First-principles data

We ran r2SCAN on Hf on Si's site next to N on O's site in alpha-quartz SiO2 (P3221) (charge +2, C1 symmetry, local vibrational mode: the only one, mainly a stretch of O-N) (remark: its lab check passed, but had no case like this; may lie within the host's longitudinal optical band) and found that its harmonic frequency ω is 1295 cm^-1, its harmonic frequency ω with nitrogen-15 substituted for the defect's nitrogen-14 atom is 1271 cm^-1 and its harmonic frequency ω with an O atom 1.33 Å away from the defect's N labeled as ¹⁸O instead of ¹⁶O is 1268 cm^-1.